Computed values

NiB [Cmcm] / r2SCAN + Boltzmann transport (remark: this method missed its lab check) / electron mean free path in the a direction at 295 K, as the ρλ product over the electron-phonon resistivity 12.3 nm / electron mean free path λ along b at 295 K, from the ρλ product and the phonon-limited resistivity 11.6 nm / electron mean free path λ along c at 295 K, from the ρλ product and the phonon-limited resistivity 10.6 nm / current-weighted electron mean free path along the a axis at 295 K 13.4 nm / current-weighted electron MFP along b at 295 K 12.2 nm / c-axis electron mean free path at 295 K (current-weighted average) 11.8 nm
GaN(11-20) clean surface, reaction Mg (adatom) + Ga (top layer) → Mg (top layer) + Ga (adatom) (an adatom's exchange into the top layer), periodic surface cell, 1.14 nm² / ωB97M-V//r2SCAN+rVV10 (remark: not checked against measurements) / activation energy E_a 0.67 eV / energy barrier of the reverse step 1.50 eV
gas-phase reaction [ZnMe(OtBu)]2 → 2 ZnMe(OtBu) / ωB97M-V//PBE0-D3(BJ) (remark: not checked against measurements) / dissociation enthalpy at 298 K 161.9 kJ mol⁻¹ / Gibbs free energy of reaction at 298 K and 1 bar 105 kJ mol⁻¹ / Gibbs free energy of reaction at 500 K and 1 bar 63 kJ mol⁻¹ / Gibbs free energy of reaction at 700 K and 1 bar 22 kJ mol⁻¹
isolated neutral O–Zn atom pair, lowest-energy state found, with respect to the isolated atoms / scalar-relativistic PBE0 (remark: not checked against measurements) / interaction potential at an internuclear distance of 0.4 Å 925.8 eV / interaction potential at an internuclear distance of 0.45 Å 645.5 eV / interaction potential at an internuclear distance of 0.5 Å 459.8 eV / interaction potential at an internuclear distance of 0.6 Å 248.2 eV / interaction potential at an internuclear distance of 0.7 Å 142.9 eV / interaction potential at an internuclear distance of 0.8 Å 85.09 eV
the gas-phase reaction SiCl3N(C(CH3)(NCH3))(CH3) → SiCl3NHCH3 + CH3NCCH2 / ωB97M(2)//PBE0-D3(BJ) (remark: not checked against measurements) / ΔH_rxn at 298 K 158.6 kJ mol⁻¹
Si–N bond cleavage in Si(OSiH3)3-NHSiH3 (silicon oxynitride cluster model) via acid hydrolysis with H3O⁺ in water, explicit solvation by 3 further H2O, 1 mol dm⁻³ etchant, by an associative mechanism / PBE0-D3(BJ)/SMD//B3LYP-D4 (remark: this method missed its lab check; ωB97M-V's Si-N barriers are far below those from measured etch rates) / Gibbs free energy of activation ΔG‡ at 25 °C for the greatest climb from the reactants or any previously reached minimum 59.5 kJ mol⁻¹ / base-10 logarithm of the per-bond Eyring rate in s⁻¹ at 25 °C and an etchant concentration of 1 mol L⁻¹ 2.4
gaseous WF5(OH), name: pentafluoro(hydroxo)tungsten / r2SCAN-D4//ωB97X-D3(BJ) (remark: not checked against measurements) / IP_vert 13.14 eV / ionization energy (adiabatic) 11.77 eV / vertical EA 1.64 eV / electron affinity (adiabatic) 2.31 eV / anion VDE 2.90 eV
CuAu-I ordered InGaAs2 [P-4m2], vacancy of As next to a vacancy of Ga, In and Ga in alternate (001) planes (the real alloy is mostly random), charge -2, atom: Ga with 3 As at 2.41 Å, 3.0 Å from the defect / r2SCAN ΔSCF (remark: such values missed their lab check, which had only other elements; one k-point can split like atoms by about 0.3 eV) / ΔE_B(Ga 2p) relative to the perfect crystal 0.03 eV / initial-state contribution to the Ga 2p core-level shift relative to the perfect crystal 0.19 eV / screening contribution to the Ga 2p binding-energy shift with respect to the pristine crystal -0.16 eV
AlMe2(OiPr) adsorbed on bare Si(100), with buckled dimers (p(2×2)), intact molecule, surface coverage 0.85 nm^-2 / r2SCAN+rVV10 (remark: at best metastable, as a reacted form is lower in r2SCAN+rVV10) / E_def,surf 0.38 eV / energy cost of distorting the adsorbate from its free geometry to its adsorbed geometry 1.38 eV / interaction energy between the distorted adsorbate and distorted surface -4.58 eV / nonlocal dispersion contribution to the adsorption energy -0.46 eV
non-defect Ga-O bond near the interface of a-In3GaZn2O8 covered by a-Al2O3, 0.4 Å into the amorphous Al2O3 from interface 1, total charge 0, reaction: Ga-O + H2O → Ga-OH + H-O / RPBE (remark: one path at one site in one model; may include a change elsewhere in the stack; not checked against measurements) / forward barrier height 1.02 eV
aqueous-phase Si–N bond cleavage by H2O in the silicon nitride model cluster Si(NH2)F2-NHSiH3, 3 additional explicit water molecules, pure water, associative mechanism / ωB97M-V/SMD//B3LYP-D4 (remark: this method missed its lab check; the change with temperature is unreliable; probably overstates the barrier, as another protonated group would leave first; another path, with a much lower barrier, may be taken instead; ωB97M-V's Si-N barriers are far below those from measured etch rates) / Gibbs free energy of activation ΔG‡ at 80 °C for the greatest climb from the reactants or any previously reached minimum 63.0 kJ mol⁻¹ / log10 of the reaction rate per bond in 1/s from the Eyring equation for pure water at 80 °C 3.6 / Gibbs free energy of activation ΔG‡ at 160 °C for the greatest climb from the reactants or any previously reached minimum 67.0 kJ mol⁻¹ / log10 of the reaction rate per bond in 1/s from the Eyring equation for pure water at 160 °C 4.9
isolated neutral N–Ti atom pair, sign convention: + for a positive Ti end, state: lowest found / scalar-relativistic r2SCAN / dipole moment μ at an interatomic distance of 0.8 Å -3.10 D / dipole moment μ at an interatomic distance of 0.9 Å -2.82 D / dipole moment μ at an interatomic distance of 1 Å -1.97 D / dipole moment μ at an interatomic distance of 1.1 Å -0.89 D / dipole moment μ at an interatomic distance of 1.2 Å 0.25 D / dipole moment μ at an interatomic distance of 1.3 Å 1.32 D
AlN(0001) fully covered by NH2 and NH3 in a 3:1 ratio, one per top Al site, Mo(C6H6)2 adsorbed, lateral cell area 1.00 nm², under 10 Pa of gas / transition-state theory on rev-vdW-DF2//r2SCAN+rVV10 (remark: not checked against measurements; a structure isn't fully relaxed; the polar slab has an unscreened field) / log10 of the equilibrium fractional coverage by the intact molecule at 250 °C, ignoring reactions -8.0
gaseous ClNO2, name: nitryl chloride / ωB97M-V without VV10//ωB97X-D3(BJ) / magnitude of the dipole moment 0.82 D
Si-site Ru at the (011) twin boundary in the C54 phase of TiSi2, solute coverage of one atom per 1.13 nm², a < b < c setting / PBEsol (remark: not checked against measurements) / minimum segregation energy over all sites, relative to a substitutional site in bulk TiSi2 (negative if bound) -0.58 eV
gaseous AsCl2(OtBu), name: (tert-butoxy)dichloroarsine / B2GP-PLYP-D3(BJ)//ωB97X-D3(BJ) (remark: not checked against measurements; the ion is at best metastable) / ionization energy (adiabatic) 9.47 eV
C1 Si1 [P6_3mc], substitutional N on the C site at the C-core 90° Shockley partial in the basal plane, 4H polytype, Burgers vector 1/3⟨1-100⟩, line along ⟨11-20⟩, glide plane (0001), core structure: glide set, with the double-period reconstruction, one defect per 12.3 Å of line / r2SCAN (remark: this method missed its lab check in Si) / defect–dislocation binding energy at E_F = E_V + 0.48 eV, positive for attraction 0.52 eV / defect–dislocation binding energy at E_F = E_V + 2.4 eV, positive for attraction 2.60 eV
amorphous phase of In-Ga-Zn-O with 10:1:1 cation stoichiometry, O atom (bonded to 3 In and 1 Ga; 3.24 Å from the defect) at interstitial H (charge -1; as H on metal; nearest metals In at 1.8 Å, In at 2.1 Å, In at 2.9 Å, In at 2.9 Å and In at 3.2 Å) / r2SCAN (remark: such values missed their lab check; a learned potential made the glass; usually not the lowest form at this charge) / ¹⁷O quadrupolar coupling constant C_Q 2.04 MHz / EFG asymmetry parameter η 0.58
uncovered (110) surface of TiO2 in the rutile structure, etch step *Ti + *OH + HBr(g) → *Ti-Br + H2O(g) (HBr turning OH into H2O; once the site has reacted with 1 HBr), 1.15 nm^2 surface supercell / RPBE//r2SCAN+rVV10 (remark: not checked against measurements; a better way to the gas may need less; no saddle was found; sensitive to the slab's thickness) / highest overall barrier between any state and a later state, with the desorption step counted 0.84 eV
low-density a-InGaZnO4 model with ρ = 4.75 g·cm⁻³, In atom (bonded to 5 O; 3.08 Å from the defect) at interstitial H (charge +1; as a hydroxyl; nearest metals Ga at 2.2 Å, Zn at 2.3 Å, Zn at 2.4 Å, In at 3.1 Å and Ga at 3.1 Å) / r2SCAN (remark: not checked against measurements; a learned potential made the glass; includes a lasting rearrangement of the glass; without the cell's charged background, about 0.2 eV higher per unit of positive charge; with the core hole its sign may differ) / initial-state In 1s core-level binding energy shift relative to the In average in the defect-free film 0.26 eV / initial-state In 1s core-level shift (CLS) from the same atom's binding energy in the pristine structure 0.01 eV
bare monoclinic HfO2(001) substrate, ordered monolayer of the thiol C12H10S (R-SH → RS* + H*, R = biphenyl-4-yl, H* on a surface anion) / optB88-vdW on rev-vdW-DF2 geometries (remark: this kind of calculation missed its lab check; at one density or more, includes a rearrangement of the surface) / most favorable packing density by energy per molecule (2.53 or 3.79) 2.53 molecules/nm²
gaseous Zn(SiH3), name: (silyl)zinc / ωB97X-D3(BJ) / ZPE 0.643 eV / ω_min (harmonic) 263 cm^-1 / highest vibrational frequency in the harmonic approximation 2220 cm^-1
Gd,Ta-codoped polar orthorhombic ZrO2 (Pca2₁) with 6.25% Gd and 6.25% Ta on the cation sites, stress-free, one SQS (Zr28Gd2Ta2O64), homogeneous switching, polar layers become spacers and spacers become polar / r2SCAN (remark: the same calculation in r2SCAN+rVV10 missed its lab check; real films switch at far lower fields) / homogeneous-switching coercive field from the path's steepest slope, forward 8.3 MV/cm / intrinsic coercive field from the maximum slope of the switching path, backward 9.4 MV/cm
AlN (wurtzite), In content 25% of all cation sites, In in alternate (0001) layers only, unstressed, Al36In12N48 simulation cell, polarization switching of 48 f.u. along the lowest unconstrained path identified / r2SCAN+rVV10 (remark: not checked against measurements) / energy barrier for polarization reversal 104.3 meV per formula unit
Mo5Si3 [I4/mcm], (110) surface, outer planes as cut: Si/Mo2/Si2/Mo2 at depths of 0.0/0.1/1.1/2.1 Å, axes: 9.7 × 9.7 × 4.9 Å / r2SCAN+rVV10//rev-vdW-DF2 (remark: not checked against measurements) / specific surface energy (at mid-range chemical potentials) 3.04 J/m2
H-terminated Si0.5Ge0.5(100)-(2×1) surface with one H per dimer atom, etch step (*Si)SiF3 + HF(g) → *SiH + SiF4(g) (HF breaking the last Si-Si back bond; once the site has reacted with 2 HF), initial bonded neighbors of one Si at the site: F 1.58 Å, F 1.59 Å, F 1.59 Å, Si 2.33 Å, 1.22 nm² slab cell / r2SCAN+rVV10 (remark: one random arrangement of the alloy) / r(Si-F) at the TS, bond formed 1.92 angstrom / r(Si-H) at the TS, bond formed 1.84 angstrom / fluorine-hydrogen distance in the transition-state geometry, for the bond that breaks 1.17 angstrom / Si–Si distance at the saddle point, bond broken by the reaction 2.62 angstrom / lower bound on the imaginary frequency of the transition state 988 cm^-1
Cr adatom defect in free-standing monolayer MoTe2 (2H phase) / rev-vdW-DF2 (remark: the same atoms are lower as another defect; not checked against measurements) / binding energy of the free neutral atom to the sheet (positive if bound) 1.11 eV
polar orthorhombic Hf0.5Zr0.5O2 (space group Pca2₁), (111) layer under equibiaxial strain of +2%, one Hf16Zr16O64 special quasi-random cell, domain-wall-free polarization reversal through the tetragonal phase / PBEsol (remark: the same calculation in r2SCAN+rVV10 missed its lab check; real films switch at far lower fields) / homogeneous-switching coercive field from the path's steepest slope, forward 11.0 MV/cm / intrinsic coercive field from the maximum slope of the switching path, backward 10.6 MV/cm
bixbyite In2O3, Sb_In, 1 × 10²⁰ cm⁻³ defects in the +2 charge state on S6 indium sites, excluding phonon scattering by free carriers / r2SCAN + T-matrix and Boltzmann transport (remark: this method missed its lab check on dopants that give free carriers; the defect's scattering is probably a little low) / κ_lat at 300 K with boundary scattering (L = 20 nm) 3.63 W m-1 K-1 / κ_lat at 300 K with boundary scattering (L = 100 nm) 6.09 W m-1 K-1 / κ_lat at 300 K with boundary scattering (L = 1000 nm) 10.3 W m-1 K-1
reaction Ge(GeH3)2(OH)-GeH3 + H2O (Ge-Ge cleavage, aqueous, Ge cluster model), in neat water with 3 additional explicit waters, direct route without adduct formation / LC-ωPBE-D3(BJ)/SMD//B3LYP-D4 (remark: this method missed its lab check; the change with temperature is unreliable; rough, as its top isn't a saddle; ωB97M-V's barriers for Ge and SiGe are far above those from measured etch rates) / log10 of the reaction rate per bond in 1/s from the Eyring equation for pure water at 80 °C -12.2 / log10 of the reaction rate per bond in 1/s from the Eyring equation for pure water at 160 °C -9.1
clean W(110), reaction [C2H3O2]* + MoF6 → F* + [C2H3O2]MoF5* at a full inhibitor layer of acetic acid (bound by AcOH → C2H3O2* + ½ H2; 7.4 per nm²), less one molecule per cell,, simulation cell cross-section 1.48 nm² / optB88-vdW//r2SCAN+rVV10 (remark: not checked against measurements; from a constrained structure, not a true saddle; its electronic state is in doubt) / saddle-point energy relative to the isolated reactants 1.26 eV
As1 Ga1 [F-43m], Mn_Ga at the As core of the 90° Shockley partial dislocation, Burgers vector 1/6⟨112⟩, line along ⟨110⟩, glide plane (111), core structure: glide set, with the double-period reconstruction, one defect per 16.0 Å of line / r2SCAN / Mn nearest-neighbour distance at the dislocation core (q = -1) 2.5 angstrom / q_Löwdin(Mn) at the dislocation core, defect charge q = -1 1.07 e / Hirshfeld magnetic moment of Mn at the dislocation core in charge state -1 4.37 Bohr magnetons / distance r from the core center, most stable site, charge state -1 0.7 angstrom / Voronoi excess volume, before segregation, of its most favourable core site at charge -1 3.0 %